the aqueous cleavage of the Si-N bond of Si(NHSiH3)2(OH)-NHSiH3 (a cluster model of silicon nitride) by H3PO4, 3 further explicit waters, etchant at 1 mol/L, associative path by ωB97M-V/SMD//B3LYP-D4 (remark: this method missed its lab check; the vibrations don't confirm a saddle; ωB97M-V's Si-N barriers are far below those from measured etch rates) → gas-phase ΔE_el part of the activation Gibbs energy at 25 °C -124.2 kJ/mol, contribution of implicit solvation to the free energy of activation at 25 °C 85.5 kJ/mol, ZPE contribution to ΔG‡ at 25 °C 17.8 kJ/mol, ΔH_therm contribution to ΔG‡(25 °C) -4.7 kJ/mol, contribution of the entropy of activation to ΔG‡ at 25 °C (−TΔS‡) 68.7 kJ/mol
wurtzite AlN, (N_i–S_N) defect complex, charge 0, atom: N with 1 S at 1.67 Å and 3 Al at 1.80 to 2.10 Å, 1.7 Å from the defect by HSE06 ΔSCF on r2SCAN geometries (remark: such values missed their lab check; less sure, as charge may have moved towards the hole) → N 1s core-level shift relative to the perfect crystal -0.11 eV
second transition state in the aqueous oxidation of the Si-Si bond of SiH2(OH)-SiH2BH3⁻ (a cluster model of boron-doped silicon) by peracetic acid, 3 further explicit waters, etchant at 1 mol/L, multistep oxidation; at this point: 2 Si-O bonds form, Si-Si breaks and O-O breaks by B3LYP-D4/C-PCM → Si–Si distance to the leaving group 2.443 Å, imaginary frequency magnitude 490 1/cm, d(Si–O) of the forming bond 2.876 Å, ∠(forming bond, bond to LG) 108 deg
amorphous Al2O3 film on amorphous InGaZnO4, O atom (bonded to 1 H at 0.97 Å, 1 Al at 1.94 Å, 1 Cu at 2.09 Å and 1 Ga at 2.10 Å; bonded to the added H and Cu; 0.7 Å into the amorphous InGaZnO4 from the interface) at Cu on Ga's site with added H (charge 0; spin moment 1 μB; 1.6 Å into the amorphous InGaZnO4 from the interface) in a stack by PBEsol ΔSCF on HSE06 geometries (remark: atoms' shifts narrowly missed their lab check; one small model of the interface; the mean of any spin-split line) → O 1s binding energy shift with respect to the same atom without the defect 1.50 eV
gas-phase unimolecular decomposition of the Ru(CO)(PF3) cation to the Ru(CO) cation and neutral PF3 by ωB97M-V//ωB97X-D3(BJ) (remark: not checked against measurements; unsure, as CCSD(T) disagrees) → D(0 K) 1.75 eV
Mo3Si (Pm-3n), F trapped at a vacancy of Si, F next to 5 Mo, including the vacancy's formation, F taken from F2 gas, removed Si referred to the pure element by r2SCAN+rVV10 on rescaled r2SCAN geometries (remark: not checked against measurements) → solution energy without ZPE correction 2.53 eV, ZPE-corrected solution energy (ZPE from r2SCAN) 2.55 eV
interstitial F in amorphous In-Ga-Zn-O with an In:Ga:Zn atomic ratio of 5:1:3, site where it relaxes to a fluoride ion in the -1 charge state, F coordinated to two In (2.23, 2.23 Å) and one Zn (2.38 Å), Fermi level at the CBM, referenced to ½F2 by HSE06 hybrid DFT (remark: a learned potential made the glass; not checked against measurements; one site in one model) → E_f (q = -1) -2.74 eV
Zr-Al compound Zr3Al (Pm-3m), point defect V_Al by LAK + defect scattering theory (remark: not checked against measurements) → dρ_0/dc (c → 0) 6.53 μΩ cm per at.%
electron-impact fragmentation of ReI5 gas into the cation ReI4⁺ and the atomic anion I⁻ by B2GP-PLYP-D3(BJ)//ωB97X-D3(BJ) (remark: not checked against measurements) → thermochemical threshold at 0 K 5.95 eV
amorphous In-Ga-Zn oxide (In:Ga:Zn = 4:1:1), O atom (bonded to 3 In at 2.08 to 2.13 Å), defect-free, quenched sample 3 by r2SCAN meta-GGA (remark: such values missed their lab check; a learned potential made the glass) → ¹⁷O NMR quadrupolar coupling parameter C_Q 5.40 MHz, quadrupolar asymmetry 0.61
hydrolysis of the Ge–Si bond in the SiGe cluster model Ge(OH)2F-SiH3 by H2O in aqueous solution, alternative associative route rather than the lowest found, in neat water with 3 additional explicit waters by PBE0-D3(BJ)/SMD//B3LYP-D4 (remark: this method missed its lab check; the vibrations don't confirm a saddle; ωB97M-V's barriers for Ge and SiGe are far above those from measured etch rates) → largest free energy barrier at 25 °C measured from the reactants or any preceding minimum 177.8 kJ/mol
In-Ga-Zn oxide (amorphous, 4:2:3 metal atomic ratio), Zn atom (neighbours O at 1.95, 1.99, 2.01 and 2.19 Å; nearest metal Zn at 2.77 Å; 2.56 Å from the defect) at an O vacancy (charge +2; the missing O was bonded to 2 In, 1 Ga and 1 Zn; nearest metals Ga at 2.0 Å, In at 2.1 Å, In at 2.5 Å, Zn at 2.6 Å and Zn at 3.2 Å) by r2SCAN meta-GGA (remark: not checked against measurements; a learned potential made the glass; without the cell's charged background, about 0.2 eV higher per unit of positive charge; with the core hole its sign may differ) → Zn 1s binding energy shift without final-state effects, relative to the Zn average in the defect-free film 0.85 eV, defect-induced initial-state shift in the Zn 1s binding energy of the same atom 0.46 eV
initially clean monoclinic ZrO2(-111) with 1.5 O per nm² each replaced by 2 F, 1.33 nm² surface cell by RPBE//r2SCAN+rVV10 → change in vacuum level on surface modification, aligned to the potential in the slab interior 0.15 eV
W(CO)6/Si(100) adsorption system, bare p(2×2) substrate with buckled dimers, coverage 0.85 per nm², reacted: split into WC5O5 (on Si) and CO (on Si), 1 W-C bond opened by rev-vdW-DF2//r2SCAN+rVV10 (remark: the same calculation in r2SCAN+rVV10 missed its lab check; other products may be lower) → ΔE_ads, reactive, from the gas phase (exothermic < 0) -1.60 eV
a free-standing (011) film of 8 cation layers cut from monoclinic (P21/c) HfO2, with 3 × (O replaced by 2 F) on each face per 37 Å² cell by r2SCAN+rVV10 (remark: not checked against measurements) → average cation–F bond length for surface F coordinated to 1 cation 1.87 Å, mean q_Bader of surface F bound to 1 cation -0.64 e, average surface M–F_2c bond length 2.11 Å, average Bader charge of 2-fold coordinated surface F -0.73 e, average surface M–F_3c bond length 2.20 Å, average Bader charge of 3-fold coordinated surface F -0.77 e
first transition state in the aqueous cleavage of the Si-H bond of Si(SiH3)(NH2)(OH)-H (a cluster model of silicon with nitrogen) by OH⁻, 3 further explicit waters, etchant at 1 mol/L, associative path; at this point: Si-O forms and H transfer by B3LYP-D4/C-PCM → Si-H bond distance (bond to the leaving group) 1.503 Å, imaginary frequency magnitude 142 1/cm, d(Si–O) of the forming bond 2.471 Å, ∠(forming bond, bond to LG) 176 deg
H adsorbed on clean Pd(111), coverage 22.9 nm⁻², reaction H(g) → H(surface), 0.79 nm² surface cell by r2SCAN+rVV10 (remark: this method missed its lab check; its electronic state is in doubt; r2SCAN+rVV10's magnetism here may be an artefact) → mean differential reaction energy over the range from zero to this coverage -2.75 eV
germanium (100)-(2×1) with a single chlorine on each dimer atom, etch step (*Ge)2GeCl2 + HCl(g) → (*Ge)GeCl3 + *GeH (HCl breaking the Ge-Ge back bond; once the site has reacted with 1 HCl), 1.28 nm² surface cell by transition-state theory on rev-vdW-DF2//r2SCAN+rVV10 (remark: r2SCAN+rVV10 missed its lab check on barriers; includes the strain of a crowded layer) → log10 of the rate per empty site in s⁻¹ for gas-phase reactant at 1 Torr crossing the barrier at 25 °C -15.9, log10 of the rate per empty site in s⁻¹ for gas-phase reactant at 1 Torr crossing the barrier at 250 °C -7.9, log10 of the rate per empty site in s⁻¹ for gas-phase reactant at 1 Torr crossing the barrier at 600 °C -3.5, log10 of the surface reaction rate constant in s⁻¹ at 25 °C, from the adsorbed state -9.7, log10 of the surface reaction rate constant in s⁻¹ at 250 °C, from the adsorbed state -0.8
amorphous SiO2 with a surface OH density of 4.1 nm⁻², etch step (*O)SiF3 + FNO(g) → *ONO + SiF4(g) (FNO breaking the last Si-O back bond; once the site has reacted with 2 HF), Si center with bond distances of 1.56, 1.57 and 1.57 Å to F and 1.60 Å to O before reaction, 1.60 Å bond cleaved, 1.45 nm² simulation cell by transition-state theory on HSE06-D3(BJ)//r2SCAN+rVV10 with a CCSD(T) cluster correction (remark: r2SCAN+rVV10 missed its lab check on barriers; a lower path may exist; one patch of a glass that a learned potential made; one site of one small amorphous model; the products lie above the transition state; the surface is metastable, as it has a lower form) → log10 reaction rate (s⁻¹ per free site, from gas, 1 Torr, 25 °C) -0.2, log10 reaction rate (s⁻¹ per free site, from gas, 1 Torr, 250 °C) 0.6, log10 reaction rate (s⁻¹ per free site, from gas, 1 Torr, 600 °C) 1.1, log10 k (k in s⁻¹, reaction from the adsorbed state, 25 °C) 4.8, log10 k (k in s⁻¹, reaction from the adsorbed state, 250 °C) 7.6, log10 k (k in s⁻¹, reaction from the adsorbed state, 600 °C) 9.1
clean ruthenium (0001) surface, TiCl4 adsorbed on a full inhibitor layer of (dimethylamino)trimethylsilane (bound by SiMe3(NMe2) → SiC5H14N* + ½ H2; 1.9 per nm²), less one molecule per cell,, 1.57 nm² supercell by transition-state theory on optB88-vdW//r2SCAN+rVV10 (remark: not checked against measurements; with estimated vibrations) → Arrhenius activation energy for molecular desorption (250 °C) 3.10 eV, log10 k_des (k_des in s⁻¹) for desorption of the intact molecule at 150 °C -19.4, log10 k_des (k_des in s⁻¹) for desorption of the intact molecule at 250 °C -12.3, log10 k_des (k_des in s⁻¹) for desorption of the intact molecule at 350 °C -7.5
sinoite (N2OSi2), (V_N–O_N) defect complex, charge +1, spin 1/2, about C1 symmetry, nucleus: O with 2 Si at 1.70 to 1.71 Å, part of the defect, 4.61 Å from the atom with the most spin by PBEsol on HSE06 geometries (remark: this charge is never the stable one) → isotropic hyperfine parameter a for ¹⁷O -29.4 MHz, ¹⁷O anisotropic hfi parameter (A∥ − a)/2 -3.43 MHz, C_Q(¹⁷O) 5.46 MHz, spin density integrated over the atom's Voronoi cell 0.030 electrons
bare β-Si3N4 (0001) surface, C atom (in C2H5Zn; bonded to 3 H and C) of reacted ZnEt2 (split into C2H5Zn (on N and Si) and C2H5 (on Si)), surface coverage 0.67 nm⁻² by r2SCAN ΔSCF on r2SCAN+rVV10 geometries (remark: its lab check passed, but had no case like this; the surface is metastable, as it has a lower form; other products may be lower) → C 1s BE (vs. E_vac of the adsorbate-free surface, one-point calibration to experiment) 290.28 eV
zinc-blende SiGe (F-43m), interstitial Si, an ordered alloy, net spin 0 μB at charge +2 and 1 μB at charge +1 by HSE06 + one-dimensional multiphonon theory (remark: it has rearranged away from the named sites; one charge is never the lowest (negative U); one vibration describes it poorly; such values missed their lab check badly, and real capture can be far faster) → direct multiphonon hole capture cross-section at 300 K, charge state +1 1e-16 cm², direct multiphonon hole capture cross-section at 150 K, charge state +1 5.6e-17 cm², direct multiphonon hole capture cross-section at 450 K, charge state +1 1.1e-16 cm², C_p (300 K, direct multiphonon capture, defect charge q = +1 before capture) 1.7e-09 cm³/s, thermal activation energy of σ_p near 300 K, hole capture by the defect in charge state +1 0.01 eV
O-site N dopant in amorphous InGaZnO (In/Ga/Zn = 1/2/1), Ga–O bond distances of 1.88, 1.93 and 1.98 Å at this oxygen site before the defect is introduced by HSE06 (relaxed in HSE06) (remark: a learned potential made the glass; not checked against measurements, and a related check on crystals missed; one site in one model; includes a lasting rearrangement of the glass) → effective U of the defect -0.60 eV
CH2CHCH2 adsorbed on Co/Si-terminated CoSi2(110) by rev-vdW-DF2 (remark: this method missed its lab check) → E_form using CH4 gas and H2 gas as references 2.15 eV
w-ZnO:Ca with Ca at 41.7% of cation sites, stress-free, Zn28Ca20O48 SQS supercell, one configuration, monodomain by r2SCAN meta-GGA (remark: not checked against measurements) → second-order elastic constant C11 153 GPa, second-order elastic constant C12 106 GPa, second-order elastic constant C13 93 GPa, second-order elastic constant C33 92 GPa, second-order elastic constant C44 38 GPa
Cu on the Al site at the Σ11 (113)[1-10] symmetric tilt grain boundary in L1_2 Al3Sc, on an Al site at a distance of 1.4 Å from the grain boundary plane, 1 solute atom per 1.11 nm² of boundary by r2SCAN meta-GGA (remark: not checked against measurements) → solute binding energy relative to a substitutional site in bulk Al3Sc, negative if bound 0.11 eV
In-Ga-Zn oxide (amorphous, 1:1:4 metal atomic ratio), O atom (neighbours Ga at 1.87 Å (which has 4 O), Zn at 1.98 Å (3 O), Zn at 2.01 Å (5 O), Zn at 2.15 Å (4 O); 2.55 Å from the defect) at an O vacancy holding one H (charge +1; as H on metal; the missing O was bonded to 1 In and 3 Zn; nearest metals Zn at 1.9 Å, Zn at 1.9 Å, Zn at 1.9 Å, In at 2.4 Å and Zn at 3.4 Å) by LAK ΔSCF on r2SCAN geometries (remark: not checked against measurements; a learned potential made the glass; without the cell's charged background, about 0.2 eV higher per unit of positive charge) → O 1s core-level shift (CLS) from the mean O binding energy in the pristine film 0.13 eV
silicon substituted on the hafnium site at the 180° domain wall on (100) in ferroelectric Pca2_1 HfO2, tetragonal mode preserved across the wall, polar layers in registry, charge state 0, defect at (0.5, 0, 0.5) in the nonpolar parent cell, one defect per 51 Å² of wall, wall motion with O remaining inside its cation tetrahedron by r2SCAN+rVV10 (remark: not checked against measurements; depends on the cell's width) → energy barrier for moving the defect-free domain wall over the same wall area 0.308 eV
clean tungsten (110) surface, tetrakis(dimethylamido)hafnium adsorbed on a full inhibitor layer of ethanethiol (bound by EtSH → C2H5S* + ½ H2; 6.1 per nm²), less one molecule per cell,, lateral cell area 1.48 nm², under 10 Pa of gas by transition-state theory on rev-vdW-DF2//r2SCAN+rVV10 (remark: not checked against measurements; with estimated vibrations) → log₁₀ of the equilibrium fractional surface coverage of the undissociated molecule at 250 °C, reactions excluded -11.6
WF5⁻ + CF3 channel of dissociative attachment to W(CF3)F5 in the gas phase by ωB97M-V//ωB97X-D3(BJ) (remark: not checked against measurements) → thermochemical threshold at 0 K -0.65 eV
Ta on Si's site in a stack of amorphous SiO2 between TaN(001) electrodes with 4.0 more O per nm², site 2.2 Å from the electrode's outer plane (interface 1), 4 O neighbours, 8.0×10¹³ /cm² by DFT (PBEsol) (remark: one site in one model; the defect moves or rebonds away from this site; includes another atom's leaving its site; not checked against measurements) → formation energy at the electrode's Fermi level (against bcc Ta and Si) -0.30 eV